Calculated properties

| Formula | Space group | Case | Method | Remark | Result | experiment |
|---|---|---|---|---|---|---|
| MgMo2O4 | Fd-3m | - | r2SCANh | - | net spin moment 0.00 μB per atom | - |
| tetragonal InScS3 | I4_1/amd | - | HSEsol | - | net spin moment 0.00 μB per atom | - |
| rhombohedral SnSc4S2 | R-3m | - | r2SCAN | - | bulk modulus B 83 GPa | - |
| orthorhombic AlCuTa | Amm2 | (100) facet | r2SCAN | - | surface formation energy 2.32 J m⁻² | - |
| Cu2TeSe3 | Cc | - | derived from AMSET without the carriers' screening of phonons (r2SCAN's bands fitted to HSE06's, with spin-orbit coupling), and from the phonons' Boltzmann equation (r2SCAN) | - | dimensionless figure of merit at 600 K, optimized over hole concentration, with the phonon thermal conductivity scaled from 300 K 1.493 | - |
| MgZn3Se4 | I-42m | - | HSE06 with spin-orbit coupling where it matters, at 300 K | - | HSE06 hole DOS mass 1.20 m0 | - |
| tetragonal NiK2O2 | I4/mmm | (110) facet | r2SCAN+U | - | ionisation energy 4.74 eV | - |
| Ag3Au4 | Immm | - | Ziman's formula (on r2SCAN's electron-phonon coupling, with PBEsol's spin-orbit correction) | - | relative increase in electron-phonon resistivity with temperature at 300 K in r²SCAN (spin-orbit correction included, if any) 0.343 % per K | - |
| cubic BiY4Te3 | Pm-3m | - | Eliashberg theory (on r2SCAN's linear response, with PBEsol's spin-orbit correction) | - | γ (r2SCAN, with SOC correction if any) 15.77 mJ/(mol K²); anisotropic Eliashberg T_c (r2SCAN, with any spin-orbit correction) 2.4 K; electron-phonon coupling constant 0.63; superconducting T_c within the isotropic approximation to Eliashberg theory 1.9 K; r2SCAN pairing gap variation over the Fermi surface, with spin-orbit correction if any 82 %; clean-limit London penetration depth (r2SCAN, with any spin-orbit correction) 53 nm | - |
| monoclinic CdAg2SiTeS3 | Cm | - | Boltzmann equation in r2SCAN | - | r2SCAN BTE coherent share of κ_lat at 300 K 17.44 %; max/min LTC anisotropy at 300 K (DFT-r2SCAN + BTE) 1.24; 300 K lattice thermal conductivity (LTC) in the lowest-κ direction from r2SCAN Boltzmann transport calculations 0.54 W/mK; mean relative phonon linewidth at 300 K (BTE, r2SCAN) 5.85 %; directionally averaged lattice thermal conductivity κ_L at 300 K from the r2SCAN phonon BTE 0.60 W/mK | - |
| palmierite-type V2Sr3O8 | - | - | HSE06 | - | calculated E_g^dir 5.48 eV | optical gap = 3.85 eV (rhombohedral, fundamental absorption boundary, optical absorption) |
| Ce2ZrO6 | P-3m1 | - | the Bethe-Salpeter equation for an X-ray absorption spectrum (on r2SCAN's bands) | at one of O's 3 sites | Bethe–Salpeter O 1s photoabsorption cross section at the lowest-energy peak 1.60 Mb | - |